* Se$_5$S [P1], +1% uniaxial strain along [001]: LDA electron band mass 0.09 m₀
* MnTe [Cmc21], +1.5% uniaxial strain along [010]: r2SCAN electron band mass 0.75 m₀
* monoclinic hafnia [P2$_1$/c], +2.4% uniaxial strain along [010]: PBE electron band mass 1.21 m₀
* InGa2N3 [I-4m2], +2% uniaxial strain along [001]: LDA electron band mass 0.09 m₀
* zirconium germanate (ZrGeO$_4$) [I$\bar{4}$m2]: SCAN electron band mass 0.59 m₀
* zinc mercury sulfide Zn$_3$HgS$_4$ [P3m1]: PBEsol electron band mass 0.13 m₀
* CuGaAsCl [I212121]: PBE+D3(BJ) (remark: doubtful: the gap is so narrow that the bands may be inverted) electron band mass 0.08 m₀
* Tl2PbSnICl5 [Pmmm]: PBE electron band mass 0.26 m₀
* hexagonal zinc selenide, -1.5% biaxial strain in the (0001) plane: LDA electron band mass 0.09 m₀; vs experimental value: unstrained ZnSe (zincblende): electron mass 0.17 m_e (density-of-states)
* HZO (HfZrO$_4$) [I4$_1$/a], +3% biaxial strain in the (001) plane, other dimensions held: PBE electron band mass 0.83 m₀
* hafnium zirconium titanium oxide Hf$_2$ZrTiO$_8$ [I$\bar{4}$], +2.4% biaxial strain in the (100) plane: PBEsol electron band mass 2.39 m₀
* cesium thallium tin fluoride CsTlSnF$_6$ [P3m1]: PBEsol (remark: doubtful) electron band mass 1.19 m₀
* Pb$_8$S$_3$Se$_5$ [Pm], -0.8% biaxial strain in the (001) plane: mBJ (remark: doubtful) electron band mass 0.20 m₀
* aluminum gallium oxide Al$_3$GaO$_6$ [Cm], -1.5% biaxial strain in the (010) plane: PBE+D3(BJ) electron band mass 0.37 m₀
* Mo$_2$SeTe$_3$ [P$\bar{6}$m2]: LDA (remark: doubtful: the k-points may have missed a band edge, or a crossing of bands) electron band mass 0.65 m₀
* calcium lead titanium oxide CaPbTi$_2$O$_6$ [P4mm]: PBEsol (remark: doubtful) electron band mass 0.88 m₀
* HAlO$_2$ [Pnma], on the lattice of HGaO2: PBE electron band mass 0.37 m₀
* W$_4$S$_3$Se$_4$Te [Cm], +1.6% uniaxial strain along [010]: r²SCAN+D3(BJ) electron band mass 0.43 m₀
* calcium zinc phosphide CaZn$_2$P$_2$ [P$\bar{3}$m1]: PBEsol electron band mass 0.32 m₀
* Na$_2$Pb$_2$Cl$_3$I$_3$ [P$\bar{4}$m2]: PBE (remark: doubtful) electron band mass 0.34 m₀
* perovskite SrBiO$_3$, +4.5% biaxial strain in the (001) plane, other dimensions held: PBEsol electron band mass 0.42 m₀
* lanthanum yttrium scandium oxide LaYSc$_2$O$_6$ [P$\bar{3}$m1]: PBEsol electron band mass 0.93 m₀
* hafnium nickel silicide HfNiSi [F$\bar{4}$3m], -1.5% biaxial strain in the (001) plane: r2SCAN (remark: doubtful) electron band mass 0.68 m₀
* Sc$_2$AsPO$_8$ [I$\bar{4}$m2], +2% uniaxial strain along [100]: PBE (remark: doubtful) electron band mass 0.90 m₀